Calculated properties

Crystal & Case & Method & Remark & Result \\
\hline
fragmentation of the Si(CH$_{3}$)$_{2}$(OC(CH$_{3}$)(CHC(CH$_{3}$)(O))) adsorbate into surface-bound Si(CH$_{3}$)(OC(CH$_{3}$)(CHC(CH$_{3}$)(O))) and CH$_{3}$ species on the molybdenum (110) surface & - & harmonic transition-state theory on r²SCAN+rVV10//rev-vdW-DF2 & the same calculation in rev-vdW-DF2 missed its lab check on barriers & log10 k$_{f}$(200 °C) in s⁻¹ 8.2; log10 k$_{f}$(300 °C) in s⁻¹ 9.0; log10 k$_{f}$(400 °C) in s⁻¹ 9.6; log10 of the backward rate constant in site⁻¹ s⁻¹ at 300 °C and unit coverages 4.1 \\
the reaction IrCl2* → IrCl* + Cl* on Ir(111) & - & harmonic transition-state theory on rev-vdW-DF2 & this method missed its lab check on barriers; a bond is so stretched that an adsorbate may be little more than its pieces & log10 k$_{f}$(200 °C) in s⁻¹ 10.1; log10 k$_{f}$(300 °C) in s⁻¹ 10.5; log10 k$_{f}$(400 °C) in s⁻¹ 10.8 \\
the reaction Ru(cymene)(chd)* → Ru(cyclo[C(C(CH3)2)CHCHC(CH3)CHCH])(chd)* + H* on Ru(0001) precovered with 3.8 NH per nm² & 1.59 nm² cell, chd: 1,3-cyclohexadiene, cymene: p-cymene & harmonic transition-state theory on optB88-vdW//rev-vdW-DF2 & the same calculation in rev-vdW-DF2 missed its lab check on clean surfaces' barriers; the barrier may be too high, as the path starts above the reactants' lowest state; may be too fast, as any rise to the separated fragments isn't counted & log10 k$_{f}$(200 °C) in s⁻¹ 5.7; log10 k$_{f}$(300 °C) in s⁻¹ 7.0; log10 k$_{f}$(400 °C) in s⁻¹ 7.9 \\
the reaction CH3CH2OH* + Cl* → CH3CH2O* + HCl* on Co(0001) & - & harmonic transition-state theory on rev-vdW-DF2 & this method missed its lab check on barriers & 200 °C forward rate constant per site at unit coverages, log10(k/s⁻¹) 2.0; 300 °C forward rate constant per site at unit coverages, log10(k/s⁻¹) 3.9; 400 °C forward rate constant per site at unit coverages, log10(k/s⁻¹) 5.2; log10 of the backward rate constant in site⁻¹ s⁻¹ at 300 °C and unit coverages 10.6 \\
reaction SiN(CH3)2* → N(CH3)2* + Si* on Si-terminated IrSi(011) (axes b < a < c) & - & harmonic transition-state theory on rev-vdW-DF2 & this method missed its lab check on barriers & log10 k$_{f}$(200 °C) in s⁻¹ 11.1; log10 k$_{f}$(300 °C) in s⁻¹ 11.5; log10 k$_{f}$(400 °C) in s⁻¹ 11.8; log10 of the backward rate constant in site⁻¹ s⁻¹ at 300 °C and unit coverages 10.9 \\
reaction Al(N(CH3)2)3* + Ti(N(CH3)2)2Cl2* → Al(N(CH3)2)3Cl* + Ti(N(CH3)2)2Cl* on Al-terminated Al3Ti(110) & - & harmonic transition-state theory on r²SCAN+rVV10//rev-vdW-DF2 & the same calculation in rev-vdW-DF2 missed its lab check on barriers; close to its periodic image, so may depend on the cell's size; a much lower path may exist & 200 °C forward rate constant per site at unit coverages, log10(k/s⁻¹) -2.4; 300 °C forward rate constant per site at unit coverages, log10(k/s⁻¹) 0.5; 400 °C forward rate constant per site at unit coverages, log10(k/s⁻¹) 2.5; log10 of the backward rate constant in site⁻¹ s⁻¹ at 300 °C and unit coverages 3.1 \\
the reaction Mo(CH3C(CH2)(CH3)N)* → Mo* + CH3C(CH2)(CH3)N* on Mo/Si-terminated tetragonal MoSi2(110) & - & harmonic transition-state theory on rev-vdW-DF2 & this method missed its lab check on barriers; the saddle has no imaginary mode on a rigid slab & log10 k$_{f}$(200 °C) in s⁻¹ 1.8; log10 k$_{f}$(300 °C) in s⁻¹ 3.8; log10 k$_{f}$(400 °C) in s⁻¹ 5.1; log10 of the backward rate constant in site⁻¹ s⁻¹ at 300 °C and unit coverages 4.5 \\
splitting of surface-bound PH into adsorbed hydrogen and phosphorus atoms on Si-terminated Mo$_{3}$Si(110) & - & harmonic transition-state theory on optB88-vdW//rev-vdW-DF2 & the same calculation in rev-vdW-DF2 missed its lab check on barriers & log10 k$_{f}$(200 °C) in s⁻¹ 11.5; log10 k$_{f}$(300 °C) in s⁻¹ 11.9; log10 k$_{f}$(400 °C) in s⁻¹ 12.1; log10 of the backward rate constant in site⁻¹ s⁻¹ at 300 °C and unit coverages 11.5 \\